Calculated properties

Compound	Space group	System	Theory	Remark	Result
Co4Fe4Pd3PtNi4	C2/m	-	BEEF-vdW	-	electronic DOS in a window of about ±0.4 eV centered on the Fermi energy 0.900 states/eV per atom; electron spin polarization in an energy window around EF -65.52 %; largest atomic spin magnetic moment 2.808 μB
orthorhombic F7Lu2Tl	Cmmm, No. 65	(1 0 0) slab, t_film = 6.9 Å	r2SCAN	-	surface energy σ 0.49 J/m²
trigonal Al2O6PbZr	P-3m1, No. 164	(11-20) slab, t_film = 3.4 Å	r²SCAN+rVV10	-	IP 5.24 eV
InAu2Sb	R-3m	(11-20) surface, 10.4 Å film	r2SCAN	-	average nearest-neighbor distance 2.802 Å; film thickness measured between the outermost atomic centers 8.291 Å; shortest interatomic distance 2.756 Å
cubic AlLiMoOs	F-43m, No. 216	-	r2SCAN	-	electronic DOS in a window of about ±0.2 eV centered on the Fermi energy 0.104 states/eV per atom
monoclinic Ca4O5S3Sn2	Pm, No. 6	-	HSE06	-	V/N 17.4 Å³ per atom
MgPd2Cu	I4/mmm	Au substituting for Pd (site 1 of 2), 1 in 16	PET-MAD-S 1.6 (machine-learned potential)	-	substitutional energy 0.20 eV
trigonal Hf3S10TaV	P3m1, No. 156	neutral vanadium-on-Hf antisite (site 1 of 3), 45-atom supercell	r²SCAN+D3(BJ)	-	electronic DOS in a window of about ±0.4 eV centered on the Fermi energy 0.337 states/eV per atom; electron spin polarization in an energy window around EF 60.12 %; largest atomic spin magnetic moment 1.276 μB
tetragonal CuPt9Sn2	P4/mmm, No. 123	neutral O interstitial, 24-atom supercell	HISS	-	electronic DOS in a window of about ±0.4 eV centered on the Fermi energy 0.435 states/eV per atom
tetragonal CuPd12Sn3	P4/mmm, No. 123	Bi-for-Sn substitution (site 1 of 2), sublattice concentration 1/6	HSE06	-	substitutional energy 0.86 eV
orthorhombic Al2BaMg5	Immm, No. 71	Sr-for-Ba substitution, x_Sr = 25%	PBEsol	-	electronic DOS in a window of about ±0.4 eV centered on the Fermi energy 0.431 states/eV per atom
monoclinic Al5As4Sb	Cm, No. 8	-	HSE06	-	calculated width of the largest electronic gap close to EF 1.681 eV; calculated energy of the lowest unoccupied state relative to the highest occupied state 1.681 eV
tetragonal Al2CaPdPt	P4/nmm, No. 129	neutral Al-on-Pt antisite, 40-atom supercell, elemental reference states	PET-OMat-S (machine-learned potential)	-	energy of formation 2.45 eV
rhombohedral Ag2In4LaPd	R-3m, No. 166	neutral Pd-site vacancy, 32-atom supercell, elemental reference states	r2SCAN	-	energy of formation 1.13 eV
damiaoite (In2Pt)	-	Pb-for-In substitution, sublattice concentration 1/16	r2SCAN	-	lattice parameter along the a axis 6.425 Å; average of the 4 shortest interatomic distances from the doping site 2.818 Å; relative change in mean atomic volume 0.996 %
tetragonal Nb4SiZn	P4/mcc, No. 124	(1 0 1) slab, t_film = 3.9 Å	HSE06	doubtful: it includes the strain energy of another functional's geometry	surface energy σ 2.24 J/m²
orthorhombic AgBa2Ga3	Fmmm, No. 69	Hf-for-Ba substitution (next to 2 Ag and 10 Ga), sublattice concentration 1/8	HISS	-	electronic DOS in a window of about ±0.4 eV centered on the Fermi energy 0.378 states/eV per atom
tetragonal Al5RhY	P4/mmm, No. 123	neutral He interstitial, 56-atom supercell, elemental reference states	MACE-MPA-0 (machine-learned potential)	-	energy of formation 1.04 eV
orthorhombic In3O4Ta	Imm2, No. 44	-	MS1	doubtful	harmonic mean of the directional hole effective masses 1.187 mₑ
trigonal BiCo2O6	P-31m, No. 162	(11-20) slab, t_film = 9.7 Å	r2SCAN	-	surface energy σ 1.24 J/m²
orthorhombic GeRhSc	Pnma, No. 62	-	PBEsol	-	V/N 16.3 Å³ per atom
orthorhombic C3Si2W	Imm2, No. 44	(0 1 0) slab, t_film = 19.1 Å	SevenNet-0 (machine-learned potential)	-	surface energy σ 1.65 J/m²
rhombohedral C7Hf2Nb2Ta3	R-3m, No. 166	-	r2SCAN	-	heat of formation -0.86 eV/atom
tetragonal Ni2Si2Zr	I4/mmm, No. 139	Zn-for-Ni substitution, sublattice concentration 1/10	HSE06	doubtful: it includes the strain energy of another functional's geometry	substitutional energy 1.15 eV